Task: estimate the r2SCAN result for strontium-site scandium (ScSr) in CuSrSb (P6$_3$/mmc, No. 194) (12.5% Sc).
Answer: lattice parameter a 4.482 Å, length of lattice vector c 8.719 Å, average distance from the dopant site to its 12 nearest neighbors 3.288 Å and ΔV/V (per-atom volumes) -3.336 %